r²SCAN gives a Cu$_\text{Co}$ center (site 1 of 5) in Ru$_{4}$IrCo$_{5}$ (P3m1, trigonal) (5% Cu doping) a DOS within ~0.4 eV of E$_{F}$ of 0.892 states/eV per atom, a near-E$_{F}$ spin polarization of -31.13 %, a net magnetic moment of the simulation cell (spin only) of 33.5 μ_B and a max. atomic spin moment m$_{s}$ of 1.886 μ_B.
r2SCAN+SOC gives the (10-10) surface of Ba2Cu6P3 (P-62m) (6.7 Å film) (remark: doubtful: it includes the strain energy of another functional's geometry) a surface formation energy of 0.64 J m-2.
MACE-MPA-0 (machine-learned potential) predicts that BaCa$_{2}$Mg$_{2}$Sn$_{2}$ (R$\bar{3}$m, rhombohedral) has an E$_{form}$ of -0.45 eV/atom.
GGA-PBEsol predicts that Be substituting for Mg in rock-salt MgSe (Fm-3m) (1 in 27) has a ΔE$_{sub}$ of 2.18 eV.
HSE predicts that rhombohedral MgLaAu4Zn2 (10-10) (R-3m, rhombohedral) (5.1 Å film) has a DOS within ~0.2 eV of E$_{F}$ of 0.480 states/eV per atom.
HSE gives Nb$_{5}$Sn (C2/m, monoclinic) a DOS within ~0.4 eV of E$_{F}$ of 0.634 states/eV per atom.
MACE-MPA-0 (machine-learned potential) predicts that a S$_\text{O}$ center (site 2 of 3) in Ba$_{2}$Sc$_{2}$O$_{5}$ (Pbam, orthorhombic) (1-in-20 replacement) has a ΔE$_{sub}$ of 3.23 eV.
r²SCAN predicts that a neutral C$_\text{i}$ center in LaCoC (P4$_{2}$/mmc, tetragonal) (24-site supercell) has a largest atomic shift in the host crystal of 0.587 Å.
HSE predicts that Cs$_{3}$KNiO$_{4}$ (Cm, monoclinic) has a max. atomic spin moment m$_{s}$ of 1.014 μ_B and a mixing energy relative to Cs$_{4}$NiO$_{4}$ and K$_{4}$NiO$_{4}$ in the C2/m structure of 6.178 meV atom⁻¹.
HSE predicts that the Cu$_{6}$Zn(10$\bar{1}$1) surface (R$\bar{3}$, rhombohedral) (4.2 Å thick) has an E$_{vac}$ − E$_{F}$ of 3.99 eV.
r²SCAN predicts that a Na$_\text{Ca}$ center in CaLa$_{2}$HfO$_{6}$ (P2$_{1}$/c, monoclinic) (1-in-4 replacement) has a net magnetic moment of the simulation cell (spin only) of 1 μ_B and a max. atomic spin moment m$_{s}$ of 0.078 μ_B.
r2SCAN+rVV10 gives Mo substituting for Cr in FrCrN2 (Fd-3m) (1 in 8) a ΔE$_{sub}$ of -0.28 eV.